Computed values

## tetragonal Ba₃Zr₃Sn₂C₂ (#115)
PBEsol results
density of states N(E) averaged over approximately E_F ± 0.2 eV: 0.625 states/eV per atom

## orthorhombic V₂RhB₂ (#58)
PBE results
enthalpy of formation: -0.66 eV/atom

## orthorhombic Rb₂Se₃ (#36), -0.75% strain applied along the [010] axis
vdW-DF-C09 results
electron effective mass: 0.52 m_e

## MgHg2ZnTe4 (Pmm2)
PBEsol results
lowest zone-centre optic mode frequency (negative when imaginary): 19.21 cm^-1

## CrNbSe4, sheet, +2.4% biaxial strain in its plane
PW91 results
remark: doubtful
work function Φ: 5.52 eV

## FeOCl (iron(III) oxychloride), 2D sheet
WC results
remark: not the ground state
enthalpy of formation: -1.04 eV/atom

## rock-salt GeC (Fm-3m), -1.5% biaxial strain in the (001) plane
r2SCAN results
density of states N(E) averaged over approximately E_F ± 0.2 eV: 0.389 states/eV per atom
average v_F: 6.945 10⁵ m/s
total energy per atom referenced to zero strain: 4.008 meV/atom
⟨σ_∥⟩ (tension positive): -4.860 GPa

## tetragonal BaCaTi₂O₆ (#99)
PBE results
remark: doubtful
B_0: 71 GPa

## orthorhombic YAl₃InN₅ (#44)
PBEsol results
electron effective mass: 0.43 m_e

## zinc-blende ZnS, (001)-plane biaxial strain: +2.4%
r2SCAN results
electron effective mass: 0.18 m_e
lab value: unstrained ZnS (cubic, F-43m): electron mass 0.34 m_e

## trigonal W₄S₃Se₅ (#156), +2% biaxial strain parallel to (0001), zero out-of-plane strain
rev-vdW-DF2 results
theoretical band gap E_g: 0.44 eV

## ZrTi3O8 (P2), +1.6% uniaxial strain along [001]
SCAN results
hole eff. mass (directional harmonic avg.): 2.167 m_e